DFT results

In experiments on FePd3 (Pm-3m), the ordered moment is 2.72 μB (Cu3Au type, for Fe, ordered state). With DFT-PBEsol, we obtain for L12 FePd3 a near-Fermi-level density of states (DOS, window half-width ≈ 0.4 eV) of 1.051 states/eV per atom, a spin polarisation near the Fermi level of -51.48 %, a maximum spin magnetic moment on a single atom of 3.251 μ_B, a magnetocrystalline anisotropy energy (positive for an easy axis) of 0.000 meV atom⁻¹, a volumetric magnetocrystalline anisotropy Kmc (positive for easy axis, negative for easy plane) of 0.000 MJ/m³ and an atomic orbital magnetic moment (most magnetic element) of 0.074 μ_B. Calculations on a neutral missing Ca atom in ordered CaMg0.5Zn0.5Bi2 [No. 119] (32-atom simulation cell) with r2SCAN+rVV10 (remark: doubtful) yield a near-Fermi-level density of states (DOS, window half-width ≈ 0.4 eV) of 0.259 states/eV per atom. With BEEF-vdW, we obtain for A15 V3Sn a near-Fermi-level density of states (DOS, window half-width ≈ 0.4 eV) of 1.424 states/eV per atom. With DFT-PBEsol, we obtain for a neutral missing Se atom (site 1 of 5) in a sheet of Hf2TaSSe5 (27-atom simulation cell) (remark: doubtful) a near-Fermi-level density of states (DOS, window half-width ≈ 0.4 eV) of 0.451 states/eV per atom. With DFT-r2SCAN, we obtain for Zr2Te [C2/m] a near-Fermi-level density of states (DOS, window half-width ≈ 0.4 eV) of 0.734 states/eV per atom. With r2SCAN+SOC, we obtain for Li at a substitutional site in Au [No. 225] (site fraction 1/27) (remark: doubtful) a near-Fermi-level density of states (DOS, window half-width ≈ 0.4 eV) of 0.283 states/eV per atom. Calculations on a neutral N vacancy (next to 6 Hf) in MgHf3N4 [Pm-3m] (32-atom cell) with DFT-r2SCAN yield a near-Fermi-level density of states (DOS, window half-width ≈ 0.4 eV) of 0.180 states/eV per atom. With r2SCAN+SOC, we obtain for a substitutional Sn impurity at the Si site (site 2 of 3) in Y2RuIr3Si4 [No. 115] (site fraction 1/16) a near-Fermi-level density of states (DOS, window half-width ≈ 0.4 eV) of 0.450 states/eV per atom. With DFT-r2SCAN, we obtain for Ga2Al6P6BiSb [Cm] a near-Fermi-level density of states (DOS, window half-width ≈ 0.4 eV) of 0.074 states/eV per atom and a formation energy referenced to the P3m1 phases of GaAl3P3Sb and GaAl3P3Bi of 0.470 meV atom⁻¹. Calculations on neutral antisite Ti on the Mn sublattice in Ti2MnTe6 [No. 164] (36-atom simulation cell) with DFT (LDA) yield a near-Fermi-level density of states (DOS, window half-width ≈ 0.4 eV) of 0.567 states/eV per atom, a spin polarisation near the Fermi level of 10.77 %, a net spin magnetisation per cell of 9.27 μ_B and a maximum spin magnetic moment on a single atom of 3.576 μ_B. Calculations on a neutral missing O atom (site 3 of 3) in Sr2ZrTaO6 [No. 2] (30-atom simulation cell) with DFT-r2SCAN yield a near-Fermi-level density of states (DOS, window half-width ≈ 0.4 eV) of 0.268 states/eV per atom. With DFT-HSE06, we obtain for a neutral missing C atom (site 3 of 4) in Zr3Ta5C8 [No. 12] (48-atom simulation cell) a near-Fermi-level density of states (DOS, window half-width ≈ 0.4 eV) of 0.204 states/eV per atom. With DFT-r2SCAN, we obtain for La2Pt2Mg [P4/mbm] a near-Fermi-level density of states (DOS, window half-width ≈ 0.4 eV) of 0.695 states/eV per atom. With DFT (LDA), we obtain for Ca2MgPt4Al3 [No. 115] a near-Fermi-level density of states (DOS, window half-width ≈ 0.4 eV) of 0.435 states/eV per atom. Calculations on Mg8LaAg4 [No. 139] with DFT-HSE06 yield a near-Fermi-level density of states (DOS, window half-width ≈ 0.4 eV) of 0.458 states/eV per atom, a G_Hill of 17.04 GPa, a polycrystalline Young's modulus (Hill) of 46.03 GPa, a C11 of 97.81 GPa, a C12 of 23.45 GPa and a C13 of 31.11 GPa. Calculations on a substitutional Pt impurity at the Ir site in V2MoIr [No. 225] (site fraction 1/8) with WC yield a near-Fermi-level density of states (DOS, window half-width ≈ 0.4 eV) of 1.196 states/eV per atom. With MN15-L, we obtain for a substitutional As impurity at the Sb site in ordered Cs0.5Na0.5CdSb [No. 164] (site fraction 1/8) a near-Fermi-level density of states (DOS, window half-width ≈ 0.4 eV) of 0.085 states/eV per atom. Calculations on Y2CuSe [No. 166] with DFT-HSE06 yield a near-Fermi-level density of states (DOS, window half-width ≈ 0.4 eV) of 0.597 states/eV per atom. With DFT-HSE06, we obtain for Al2AsSb [Cm] a near-Fermi-level density of states (DOS, window half-width ≈ 0.4 eV) of 0.241 states/eV per atom. With DFT-r2SCAN, we obtain for a substitutional Y impurity at the Sc site (12-fold site) in Sc4CSe3 [No. 65] (site fraction 1/16) a near-Fermi-level density of states (DOS, window half-width ≈ 0.4 eV) of 0.346 states/eV per atom. With rMS-RPBEl, we obtain for a neutral O interstitial in TaCuAl6 [P4/mmm] (32-atom cell) a near-Fermi-level density of states (DOS, window half-width ≈ 0.4 eV) of 0.455 states/eV per atom. Calculations on a substitutional Cu impurity at the Zn site in CaMgYZn [No. 216] (site fraction 1/8) with AM05 yield a near-Fermi-level density of states (DOS, window half-width ≈ 0.4 eV) of 0.762 states/eV per atom. With r2SCAN+rVV10, we obtain for Hf10Pd5Pt [No. 8] (far configuration) a near-Fermi-level density of states (DOS, window half-width ≈ 0.4 eV) of 0.697 states/eV per atom. Calculations on Hf5WCu2 [No. 69] with DFT (LDA) yield a near-Fermi-level density of states (DOS, window half-width ≈ 0.4 eV) of 0.993 states/eV per atom.